DFT results

Formula  Symmetry  Case  Theory  Remark  Result
Fe2Co4NiPd3  P1  -  DFT (r2SCAN)  -  D(E) averaged from about 0.4 eV below to about 0.4 eV above EF 0.830 states/eV per atom; near-EF spin polarization -69.73 %; largest on-site spin moment 2.982 μB
YSc4AlN6  P2/m  neutral point defect Al_Sc (site 2 of 2), 24-atom supercell  DFT (r2SCAN)  -  average outward movement of the atoms coordinating the defect site -0.033 angstrom; maximum host-atom displacement 0.422 angstrom
Ca6InO8  Fm-3m  neutral point defect B_i, 30-atom supercell  DFT (r2SCAN)  -  maximum host-atom displacement 0.855 angstrom
half-Heusler ZrNiBi(110) surface  -  4.4-Å-thick slab  hybrid DFT (HSE06)  -  D(E) averaged from about 0.2 eV below to about 0.2 eV above EF 1.199 states/eV per atom
Ag3CuAl3  I4mm  (110) surface, 6.3 Å film  r2SCAN+rVV10  doubtful  D(E) averaged from about 0.2 eV below to about 0.2 eV above EF 0.303 states/eV per atom
B1 TaC  -  point defect Pt_Ta, 1 of 16 replaced  DFT (LDA)  doubtful: it includes the strain energy of another functional's geometry  substitution energy E_sub 5.6 eV
FePd5Sb  P4/mmm  point defect Os_Fe, 1 of 4 replaced  DFT (r2SCAN)  -  D(E) averaged from about 0.4 eV below to about 0.4 eV above EF 0.486 states/eV per atom; near-EF spin polarization -17.97 %; largest on-site spin moment 3.573 μB
Y6C2N  C2/m  (010) surface, 7.1 Å film  DFT (r2SCAN)  -  D(E) averaged from about 0.2 eV below to about 0.2 eV above EF 0.904 states/eV per atom